Computed values

r²SCAN+rVV10 run on CsScSnCl6 (P312) finished: energy above the hull (EAH) = 60 meV atom⁻¹, energy of cohesion = 3.85 eV atom⁻¹, density = 2.70 g/cm3, formation energy per atom including spin-orbit coupling = -2.035 eV atom⁻¹